SiPh(OMe)3 adsorbed on bare Mo(110), adsorbed as the whole molecule, 0.65 per square nanometre
functional: r2SCAN+rVV10
remark: this method missed its lab check
binding energy to the surface (negative if bound): -4.68 eV

amorphous In-Zn oxide (In:Zn = 1:1), In atom (bonded to 5 O and 1 H; to 6 O without the defect; 2.27 Å from the defect) at an O vacancy holding two H (charge 0; as two H on metals; the missing O was bonded to 4 In; nearest metals In at 2.1 Å, In at 2.1 Å, In at 2.3 Å, In at 2.5 Å and In at 3.5 Å)
functional: r2SCAN
remark: not checked against measurements; a learned potential made the glass; includes a lasting rearrangement of the glass; with the core hole its sign may differ
In 1s binding energy shift without final-state effects, relative to the In average in the defect-free film: -0.45 eV
ΔEB(In 1s, initial state) with respect to the same site in the defect-free cell: 0.39 eV

D022 TaPd3 (space group I4/mmm), (110) top surface, current in that plane and perpendicular to [1-11], single crystal with fully diffuse surfaces
functional: r2SCAN + a Boltzmann size-effect model
remark: not checked against measurements; its bulk resistivity comes from a calculation that missed its lab check
resistivity of a 5 nm wide square wire at 295 K: 40.3 μΩ cm
resistivity of a 10 nm wide square wire at 295 K: 25.0 μΩ cm
resistivity of a 20 nm wide square wire at 295 K: 17.2 μΩ cm

interstitial H near the interface of pseudomorphic Si0.5Ge0.5 on Si(001), 4.1 Å into the Si from interface 1, bonded to 2 Si at charge +1, bonded to 1 Si at charge -1
functional: HSE06
remark: one site in one model; a metastable level; this method missed its lab check; includes rebonding
defect transition level above the valence band of Si0.5Ge0.5 for charge -1 → 0, without lattice relaxation after the transition: -0.18 eV
reorganisation energy released in charge state 0 after vertical charge transition from -1: 0.31 eV
mass-weighted structural difference between the equilibrium geometries in charge states 0 and -1: 5.1 amu^½ Å

β-Si3N4(0001) with 6.0 NH2/nm² and 6.0 NH/nm², band of the N-H stretch of hydrogen-bonded NH2 bonded to two Si (the lower in wavenumber of 2 such; one mode per cell) at the reacting site before the step N-MoF5* + N2H4 → N-MoF4(NHNH2)* + HF (earlier: MoF6 binds at N-H and loses F as HF; one surface proton had also moved), 1.5 nm² surface cell
functional: rev-vdW-DF2
remark: not checked against measurements
IR intensity per cell with the field normal to the surface: 4.1 km/mol

wz-GaN with Hf and compensating vacancies on 18.8% and 6.25% of the cation lattice sites, respectively, σ = 0, Ga36Hf9N48 SQS (one configuration), lowest path found for P reversal of 48 f.u., no constraint on the path
functional: r2SCAN+rVV10
remark: not checked against measurements
energy barrier for polarization reversal: 69.5 meV per formula unit

methylated amorphous SiO2 (a model of SiOCH), with 2.8 Si-CH3 and 1.4 OH per nm², reaction O-H* + MoO2Br2 → O-MoOBr2(OH)*, 1.45 nm² cell, gas at 10 Pa
functional: transition-state theory on r2SCAN+rVV10
remark: this method missed its lab check on sticking probabilities; one patch of a glass that a learned potential made; the product can fall back, so it assumes a further step that takes 1 s; the slab may have a lower form; with estimated vibrations
log10 of the net turnover frequency in s⁻¹ at 150 °C, neglecting competing reactions: -7.9
log10 of the net turnover frequency in s⁻¹ at 250 °C, neglecting competing reactions: -9.1
log10 of the net turnover frequency in s⁻¹ at 350 °C, neglecting competing reactions: -10.0
log10 of the net turnover frequency in s⁻¹ at 450 °C, neglecting competing reactions: -10.6

aqueous conversion of [Cu(C6H5N3)(H2O)2]⁺ (distorted T-shaped, singlet, ligand bound by 1 ring N, protonated at ring N) to [Cu(C6H5N3)(H2O)]⁺ (linear, singlet, ligand bound by 1 ring N, protonated at ring N), balanced by liquid water; ligand, in any protonation state: benzotriazole
functional: PBE0-D3(BJ)/SMD//B3LYP-D4 with no outer waters
remark: not checked against measurements
change in standard Gibbs free energy at 25 °C: 0.8 kJ mol⁻¹

Ir(cod) adsorbed on Ir(211), cod: 1,5-cyclooctadiene
functional: RPBE//rev-vdW-DF2
remark: the same calculation in rev-vdW-DF2 missed its lab check
formation energy relative to Ir(s), CH4(g) and H2(g): 8.00 eV

fcc Cu(111) / D513 Ni2Al3(11-20) junction, bottom layer first, 12 lower to 2 upper surface cells, strain at most 2.8%, close-packed rows parallel
functional: r2SCAN
remark: an idealized interface
interlayer spacing between the lower Cu and the upper Ni2Al3: 2.07 Å
shortest Cu–Al bond across the interface of lower Cu and upper Ni2Al3: 2.42 Å
shortest Cu–Ni bond across the interface of lower Cu and upper Ni2Al3: 2.44 Å

[Ti(SO3)(OH)2(H2O)2](aq), distorted octahedral, singlet, ligand bound by 2 O; ligand, in any protonation state: sulfite
functional: ωB97M-V/SMD//B3LYP-D4 with no outer waters
highest occupied orbital eigenvalue εH: -9.572 eV
LUMO energy (may be a diffuse state): 0.237 eV
solvation energy ΔE_solv in implicit solvent: -213.5 kJ mol⁻¹
dipole magnitude: 16.66 D

Cu2O(100) surface bearing 5.6 bridging OH groups per nm², representing the native oxide of copper, reaction [C4H12NSi]* + Ru(tmm)(CO)3 → [C4H12NSi]Ru(tmm)(CO)2* + CO (Ru(tmm)(CO)3 = tricarbonyl(trimethylenemethane)ruthenium) at a full inhibitor layer of bis(dimethylamino)dimethylsilane (bound by SiMe2(NMe2)2 + H* → SiC4H12N* + C2H7N; 1.4 per nm²), 1.43 nm² periodic slab, gas held at 10 Pa
functional: transition-state theory on rev-vdW-DF2//r2SCAN+rVV10
remark: not checked against measurements; an unconfirmed saddle; with estimated vibrations
log10 of the net turnover frequency in s⁻¹ at 150 °C, neglecting competing reactions: -20.7
log10 of the net turnover frequency in s⁻¹ at 250 °C, neglecting competing reactions: -17.0
log10 of the net turnover frequency in s⁻¹ at 350 °C, neglecting competing reactions: -14.5

hexagonal La2O3 (space group P-3m1), interstitial O, charge -1, spin 1/2, about C2h symmetry, nucleus: La with 7 O at 2.27 to 2.80 Å, 4.89 Å from the atom with the most spin, mean of 4 alike
functional: PBEsol on HSE06 geometries
remark: this charge is never the stable one
spin density integrated over the atom's Voronoi cell: 0.001 electrons

amorphous Si2N2O (1.7 NH2/nm², 3.4 OH/nm², 3.4 NH/nm²), SiCl4 adsorbed, 1.18 nm² periodic slab, gas held at 10 Pa
functional: transition-state theory on ωB97M-V//r2SCAN+rVV10
remark: not checked against measurements; one patch of a glass that a learned potential made; the slab has a lower form
log10 of the equilibrium site occupancy (fraction of sites) by the intact molecule at 250 °C, neglecting reactions: -7.7

β-phase ZrF4(-111), reaction Zr* + 4 F* + 2 HCOOH(g) → Zr vacancy + ZrF2(HCOO)2(g) + 2 HF(g) at a top Zr atom (originally bonded to 6 F), 1.80 nm² supercell
functional: HSE06-D3(BJ)//r2SCAN+rVV10
remark: r2SCAN+rVV10 missed its lab check on which materials etch
ΔE_rxn per atom removed (overall reaction): 2.85 eV

zinc blende AlP, O substitutional on P (OP)
functional: DD-RSH-CAM
remark: this method missed its lab check
(1+/0) defect level above the top of the valence band: 1.84 eV
(1+/0) defect level below the bottom of the conduction band: 0.65 eV
(0/1-) defect level above the top of the valence band: 2.09 eV
(0/1-) defect level below the bottom of the conduction band: 0.40 eV